{"formula": "AgCu2HfSe4", "sg": "I-42m", "xc": "SevenNet-l3i5 (machine-learned potential)", "G_VRH [GPa]": 12.65, "E_Hill [GPa]": 35.24, "elastic stiffness c11 [GPa]": 62.06, "elastic stiffness c12 [GPa]": 47.25, "elastic stiffness c13 [GPa]": 50.89, "elastic stiffness c33 [GPa]": 73.19}
{"formula": "Hg₂Mg₃S₄Se", "sg": "No. 119", "xc": "PET-MAD-S 1.6 (machine-learned potential)", "G_VRH [GPa]": 16.78, "E_Hill [GPa]": 45.66, "elastic stiffness c11 [GPa]": 83.33, "elastic stiffness c12 [GPa]": 33.41, "elastic stiffness c13 [GPa]": 48.24, "elastic stiffness c33 [GPa]": 63.62}
{"formula": "Hg₈SSe₇", "sg": "No. 156", "xc": "SevenNet-0 (machine-learned potential)", "G_VRH [GPa]": 8.99, "E_Hill [GPa]": 25.18, "elastic stiffness c11 [GPa]": 54.34, "elastic stiffness c12 [GPa]": 38.87, "elastic stiffness c13 [GPa]": 32.70, "elastic stiffness c33 [GPa]": 64.10}
{"formula": "Ta₅TiGa₂C₂", "sg": "No. 38", "xc": "MACE-MPA-0 (machine-learned potential)", "G_VRH [GPa]": 87.55, "E_Hill [GPa]": 230.1, "Poisson's ratio from the Hill-averaged bulk and shear moduli": 0.314, "longitudinal wave velocity of the polycrystalline aggregate [km s⁻¹]": 5.025, "shear sound speed (polycrystalline) [km s⁻¹]": 2.617, "Debye temperature from elastic constants [K]": 357.5}
{"formula": "CoNi₄Cu₃", "sg": "No. 65", "xc": "EAM (force field)", "G_VRH [GPa]": 75.29, "E_Hill [GPa]": 195.0, "Poisson's ratio from the Hill-averaged bulk and shear moduli": 0.295, "longitudinal wave velocity of the polycrystalline aggregate [km s⁻¹]": 5.385, "shear sound speed (polycrystalline) [km s⁻¹]": 2.904, "Debye temperature from elastic constants [K]": 430.6}
{"formula": "MgPb₂SSe₂", "sg": "No. 36", "xc": "PET-OMat-S (machine-learned potential)", "G_VRH [GPa]": 13.43, "E_Hill [GPa]": 34.07, "Poisson's ratio from the Hill-averaged bulk and shear moduli": 0.269, "longitudinal wave velocity of the polycrystalline aggregate [km s⁻¹]": 2.627, "shear sound speed (polycrystalline) [km s⁻¹]": 1.478, "Debye temperature from elastic constants [K]": 160.6}
{"formula": "In₇GaP₅Sb₃", "sg": "No. 160", "xc": "PET-MAD-S 1.6 (machine-learned potential)", "G_VRH [GPa]": 26.66, "E_Hill [GPa]": 68.99, "elastic stiffness c11 [GPa]": 95.21, "elastic stiffness c12 [GPa]": 37.50, "elastic stiffness c13 [GPa]": 32.06, "elastic stiffness c33 [GPa]": 109.3}
{"formula": "Ti₃MoC₄", "sg": "No. 166", "xc": "PET-MAD-S 1.6 (machine-learned potential)", "G_VRH [GPa]": 164.4, "E_Hill [GPa]": 404.9, "elastic stiffness c11 [GPa]": 466.4, "elastic stiffness c12 [GPa]": 137.9, "elastic stiffness c13 [GPa]": 155.0, "elastic stiffness c33 [GPa]": 434.7}
{"formula": "NbZrW2C4", "sg": "P2/m", "case": "on the lattice of HfZrW2C4", "xc": "PET-OMAD-S (machine-learned potential)", "G_VRH [GPa]": 144.2, "E_Hill [GPa]": 367.5, "Poisson's ratio from the Hill-averaged bulk and shear moduli": 0.275, "longitudinal wave velocity of the polycrystalline aggregate [km s⁻¹]": 6.455, "shear sound speed (polycrystalline) [km s⁻¹]": 3.598, "Debye temperature from elastic constants [K]": 533.4}
{"formula": "WMn₂AlB₄", "sg": "No. 47", "xc": "HSE12s", "remark": "doubtful", "G_VRH [GPa]": 105.7, "E_Hill [GPa]": 260.1, "Poisson's ratio from the Hill-averaged bulk and shear moduli": 0.231, "longitudinal wave velocity of the polycrystalline aggregate [km s⁻¹]": 6.414, "shear sound speed (polycrystalline) [km s⁻¹]": 3.795, "Debye temperature from elastic constants [K]": 575.3}
{"formula": "ZrTa₃O₆", "sg": "No. 148", "xc": "MACE-MPA-0 (machine-learned potential)", "G_VRH [GPa]": 45.43, "E_Hill [GPa]": 121.7, "elastic stiffness c11 [GPa]": 174.1, "elastic stiffness c12 [GPa]": 92.59, "elastic stiffness c13 [GPa]": 102.4, "elastic stiffness c33 [GPa]": 198.2}
{"formula": "CdRhTe", "sg": "No. 216", "xc": "SevenNet-l3i5 (machine-learned potential)", "G_VRH [GPa]": 15.66, "E_Hill [GPa]": 44.29, "elastic stiffness c11 [GPa]": 120.7, "elastic stiffness c12 [GPa]": 68.50, "elastic stiffness c44 [GPa]": 10.99, "Poisson's ratio from the Hill-averaged bulk and shear moduli": 0.414}